- non-crystalline InGaZnO4, O atom (bonded to 1 In, 1 Ga and 1 Zn; 3.32 Å from the defect) at an O vacancy holding one H (charge +1; as H on metal; the missing O was bonded to 2 In and 2 Zn; nearest metals Zn at 1.9 Å, In at 2.0 Å, In at 2.4 Å, Zn at 2.5 Å and Zn at 3.8 Å): LAK on r2SCAN geometries (remark: such values missed their lab check; a learned potential made the glass; the sign means little, as η is near 1) ¹⁷O quadrupole coupling constant (C_Q) 3.74 MHz